compound; system; theory; remark; result
gas-phase dissociative electron attachment e⁻ + EtPO3H2 → PO(OH)2⁻ + C2H5; parent molecule: ethylphosphonic acid; B2GP-PLYP-D3(BJ)//ωB97X-D3(BJ); not checked against measurements; thermochemical reaction threshold ΔE(0 K) 1.47 eV
ordinary-density a-SiO2 constructed with a bond-switching algorithm; one Ar atom, min.-energy site, 1 cell, d(center–nearest atom) = 3.22 Å in pristine glass, min. contact d(Ar···O) = 3.24 Å; r²SCAN+rVV10; "not checked against measurements; the glass is a bond-switching model"; "solution energy (relative to the free gas, negative if bound) -0.27 eV; ZPE correction to E_sol 0.01 eV"